- HfTi3Sb2As2 (P3m1): r2SCAN reflectivity (450 nm) 48 %, reflectivity (550 nm) 47 %, reflectivity (633 nm) 48 %, reflectivity (650 nm) 48 %
- PaH2Te (Pmmn): r2SCAN protactinium site moment 0.70 Bohr magnetons, tellurium site moment -0.04 Bohr magnetons
- AgCu2GaSe4 (Pmn21): r2SCAN E_form -0.33 eV per atom
- K2Ce2SnSe6 (C2/m): r2SCAN+rVV10 E_form -1.52 eV per atom